DFT results

Crystal; Case; Functional; Remark; Areal density of N(film)–Ti(electrode) contacts [per nm²]; Shortest N(film)–Ti(electrode) distance [Å]; Mean contact distance between the film's nitrogen and the electrode's titanium atoms [Å]; Areal density of Sc(film)–C(electrode) contacts [per nm²]; Shortest Sc(film)–C(electrode) distance [Å]; Mean contact distance between the film's scandium and the electrode's carbon atoms [Å]
shorted parallel-plate capacitor made of (0001)-oriented WZ Ga₀.₆₇Sc₀.₃₃N and (111)-oriented, carbon-terminated TiC electrodes; 8 cation planes thick, ordered alloy with zigzag chains of the rarer cation, rock-salt TiC strained to fit the film, single domain, at the interface that the polarization points away from; r2SCAN+rVV10; "not checked against measurements; the electrode is strained by up to 6.3%; an electrode reconstructed; an interface reacted"; 10.6; 2.02; 2.05; 10.6; 2.29; 2.43